{"compound": "La2CaTiO6", "space_group": "R-3", "method": "MS0", "ΔH_f [eV atom⁻¹]": -3.5}
{"compound": "PbCd5Te5S", "space_group": "R3", "method": "DFT-r2SCAN", "ΔH_f [eV atom⁻¹]": -0.5}
{"compound": "Ca2AlNO2", "space_group": "Cmc21", "method": "DFT-PBEsol", "ΔH_f [eV atom⁻¹]": -2.3}
{"compound": "Ga2I3Br", "space_group": "C2", "method": "r²SCAN+D3(BJ)", "remark": "doubtful: it relaxed to a cell whose proportions differ from the given one's by over 8%", "ΔH_f [eV atom⁻¹]": -0.8}
{"compound": "Zn2Si", "space_group": "Fm-3m", "method": "DFT-r2SCAN", "ΔH_f [eV atom⁻¹]": 0.1}
{"compound": "InGa3PSb3", "space_group": "Pmm2", "method": "DFT-HSE06", "ΔH_f [eV atom⁻¹]": -0.3}
{"compound": "InBiSe4", "space_group": "P2/c", "method": "DFT-HSE06", "ΔH_f [eV atom⁻¹]": -0.3}
{"compound": "MoPtNi2", "space_group": "I4/mmm", "method": "DFT-PBEsol", "ΔH_f [eV atom⁻¹]": -0.2}
{"compound": "Cs2ZnCl4", "space_group": "I4/mmm", "method": "PET-OMat-S (machine-learned potential)", "ΔH_f [eV atom⁻¹]": -1.8, "experiment": "Cs2ZnCl4 (Pnma): formation enthalpy = -1340.5 kJ/mol, or -1.9847 eV/atom (298.2 K, solution calorimetry)"}
{"compound": "Zr2Al", "space_group": "I4/mcm", "method": "DFT (LDA)", "ΔH_f [eV atom⁻¹]": -0.3}
{"compound": "ScAgCuAl", "space_group": "F-43m", "method": "PET-MAD-S 1.6 (machine-learned potential)", "ΔH_f [eV atom⁻¹]": -0.3}
{"compound": "Si2STe3", "space_group": "Cm", "method": "DFT (LDA)", "ΔH_f [eV atom⁻¹]": -0.1}
{"compound": "SrAl2H2", "space_group": "P-3m1", "method": "revTPSS", "remark": "doubtful: it includes the strain energy of another functional's geometry", "ΔH_f [eV atom⁻¹]": -0.3}
{"compound": "Mg4Sn3GeSb8", "space_group": "P1", "method": "PET-OMAD-S (machine-learned potential)", "ΔH_f [eV atom⁻¹]": -0.1}
{"compound": "BaPbSe2", "space_group": "P4/mmm", "method": "DFT-r2SCAN", "ΔH_f [eV atom⁻¹]": -1.5}
{"compound": "SrCa2Ga3", "space_group": "P4/mmm", "method": "PET-OMAD-S (machine-learned potential)", "ΔH_f [eV atom⁻¹]": -0.4}
{"compound": "CaLu2O4", "space_group": "Cmcm", "method": "DFT (LDA)", "remark": "doubtful: it includes the strain energy of another functional's geometry", "ΔH_f [eV atom⁻¹]": -3.7}
{"compound": "PdCuGa4", "space_group": "P4/mmm", "method": "DFT-r2SCAN", "ΔH_f [eV atom⁻¹]": -0.3}
{"compound": "InB4N5", "space_group": "Imm2", "method": "DFT-r2SCAN", "ΔH_f [eV atom⁻¹]": -0.7}
{"compound": "Mg4GeS2O3", "space_group": "Cm", "method": "DFT-PBEsol", "ΔH_f [eV atom⁻¹]": -1.7}
{"compound": "Cu2Si2S3O3", "space_group": "Pmm2", "method": "DFT (LDA)", "remark": "doubtful: it includes the strain energy of another functional's geometry", "ΔH_f [eV atom⁻¹]": -1.1}
{"compound": "BaSrAu4O4", "space_group": "I-4m2", "method": "DFT-PBEsol", "ΔH_f [eV atom⁻¹]": -1.1}
{"compound": "W3MoO8", "space_group": "Pmm2", "method": "r²SCAN+D3(BJ)", "ΔH_f [eV atom⁻¹]": -2.1}
{"compound": "K5AuSb2", "space_group": "R-3m", "method": "DFT (LDA)", "remark": "doubtful: it includes the strain energy of another functional's geometry", "ΔH_f [eV atom⁻¹]": -0.5}